DFT-HSE06 run on N_O in a-InGaZnO4 (cooling rate 3 K/ps), O site with Ga–O = 1.85 Å and Zn–O = 2.03, 2.07, 2.09 Å before defect formation (remark: a learned potential made the glass; not checked against measurements, and a related check on crystals missed; the RPA puts such levels lower in energy; one site in one model) finished: E_c − ε(+/−) = 0.86 eV